We ran DFT-r2SCAN on Pb2Bi (P-3m1) and found that its theoretical density is 11.02 g/cm3, its decomposition energy (negative if stable) is 84 meV/atom, its E_coh is 2.55 eV/atom and its density of states at the Fermi level is 0.54 per eV per atom.
When AgCuSb2Se4 (P-1) is calculated with DFT-r2SCAN, the theoretical density is 5.83 g/cm3, the decomposition energy (negative if stable) is 35 meV/atom and the E_coh is 2.96 eV/atom.
Experiment gives AgInS2 (chalcopyrite, I-42d) a density of 5 g/cm³ (low-temperature form). When orthorhombic AIS is calculated with r2SCAN+rVV10, the theoretical density is 4.91 g/cm3, the decomposition energy (negative if stable) is -9 meV/atom and the E_coh is 3.55 eV/atom.
When CoRuSi3 (P-4c2, No. 116) is calculated with DFT-r2SCAN, the theoretical density is 6.26 g/cm3, the decomposition energy (negative if stable) is 201 meV/atom, the E_coh is 5.34 eV/atom and the density of states at the Fermi level is 0.45 per eV per atom.
When Sc4Zr2Si6O19N2 (C2/m, No. 12) is calculated with DFT-r2SCAN, the theoretical density is 3.70 g/cm3 and the E_coh is 6.81 eV/atom.
When MoPo2 (P63/mmc) is calculated with r2SCAN+D4, the theoretical density is 10.10 g/cm3 and the decomposition energy (negative if stable) is 68 meV/atom.
We ran DFT-r2SCAN on erbium oxyselenide (P-3m1, No. 164) and found that its theoretical density is 8.91 g/cm3 and its decomposition energy (negative if stable) is -87 meV/atom.
We ran r2SCAN+rVV10 on HfGe4S6 (P-1) and found that its theoretical density is 4.34 g/cm3, its decomposition energy (negative if stable) is 71 meV/atom and its E_coh is 4.40 eV/atom.